With HSE06 on r2SCAN geometries, we obtain for an O atom (bonded to 1 In and 2 Zn at 1.89 to 2.07 Å) in InGaZnO4 (amorphous, low density, 4.75 g/cm³) (defect-free, quenched sample 7) (remark: such values missed their lab check; a learned potential made the glass; the sign means little, as η is near 1) a C_Q (e²qQ/h) of ¹⁷O of -3.30 MHz.